DFT results

SrLa2Cu2O6 (strontium lanthanum copper oxide) in I4/mmm, tetragonal (uniaxial [100] strain of -3%, laterally clamped) was studied in PBEsol, where its mean distance to the nearest neighbour equals 2.094 Å, its shortest distance from O to its first shell of neighbours equals 1.856 Å and its longest distance from O to its first shell of neighbours equals 2.321 Å. Within PBE, a 2D sheet of ZnSn3O4 (zinc tin oxide) (constrained to the CdSn3O4 lattice) is found to have a mean distance to the nearest neighbour of 2.120 Å, a height between the outermost atoms of 2.322 Å and a mean distance from the Zn site to its 4 nearest neighbours of 2.058 Å. Within PBEsol, Cr2Tl intermetallic in I4/mmm, tetragonal ((001) plane strained biaxially by +3%, remaining dimensions unchanged) is found to have a mean distance to the nearest neighbour of 2.589 Å, a shortest distance from Cr to its first shell of neighbours of 2.434 Å and a longest distance from Cr to its first shell of neighbours of 2.434 Å. WO3 (tungsten oxide) in Cmcm, orthorhombic was studied in r2SCAN+D3(BJ) (remark: doubtful), where its mean distance to the nearest neighbour equals 1.802 Å. Within r2SCAN+rVV10, InBN2 in P-6m2, hexagonal (constrained to the GaBN2 lattice) is found to have a mean distance to the nearest neighbour of 1.691 Å and a mean distance from the In site to its 3 nearest neighbours of 1.691 Å. AgAl in P-6m2 (+1.6% biaxial strain in the (0001) plane, other dimensions held) was studied in LDA, where its mean distance to the nearest neighbour equals 2.754 Å, its shortest distance from Ag to its first shell of neighbours equals 2.754 Å and its longest distance from Ag to its first shell of neighbours equals 2.944 Å. A sheet of GeBi2STe3 was studied in LDA, where its mean distance to the nearest neighbour equals 2.885 Å, its height between the outermost atoms equals 10.52 Å, its lattice constant a equals 4.144 Å and its mean distance from the Bi site to its 6 nearest neighbours equals 3.023 Å. Within PBEsol, GaSb (gallium antimonide) in F-43m, cubic (constrained to the InSb lattice) is found to have a mean distance to the nearest neighbour of 2.823 Å and a mean distance from the Ga site to its 4 nearest neighbours of 2.823 Å. Within PBEsol, Mn3FeNi4 intermetallic in P4/mmm, tetragonal ((001) plane strained biaxially by +2%, remaining dimensions unchanged) is found to have a mean distance to the nearest neighbour of 2.510 Å, a shortest distance from Ni to its first shell of neighbours of 2.497 Å and a longest distance from Ni to its first shell of neighbours of 2.752 Å. A 2D sheet of Nb3S4Se2 was studied in PBE, where its mean distance to the nearest neighbour equals 2.500 Å, its height between the outermost atoms equals 3.319 Å, its lattice constant a equals 3.389 Å, its lattice constant b equals 17.60 Å and its mean distance from the Nb site to its 6 nearest neighbours equals 2.526 Å. HfZrO4 in Pc (+1% biaxial strain in the (010) plane, other dimensions held) was studied in r²SCAN, where its mean distance to the nearest neighbour equals 2.085 Å, its shortest distance from Zr to its first shell of neighbours equals 2.052 Å and its longest distance from Zr to its first shell of neighbours equals 2.290 Å. Within PBEsol, V6PN2 in P-31m, trigonal ([11-20], [1-100] shear strain component = +6.75%) is found to have a mean distance to the nearest neighbour of 1.998 Å, a shortest distance from N to its first shell of neighbours of 1.970 Å and a longest distance from N to its first shell of neighbours of 1.983 Å.